Computed values

With r2SCAN molecular dynamics, we obtain for the recoil ejection of Si from the surface of Si(111), with one CH3 on each top Si atom (kick along the outward normal to the Si atom, which has 4 Si-Si bonds to the surface and lies 3.09 Å below the highest atom, 1.15 nm² cell at 0 K, one trajectory after a recoil of 16.5 eV) a force pulling the Si back (at 5.14 fs) of 4.06 eV/Å, a force pulling the Si back (at 10.62 fs) of 4.37 eV/Å, a force pulling the Si back (at 15.57 fs) of 5.09 eV/Å, a force pulling the Si back (at 22.27 fs) of 6.20 eV/Å, a force pulling the Si back (at 30.32 fs) of 3.83 eV/Å and a force pulling the Si back (at 37.8 fs) of 3.53 eV/Å.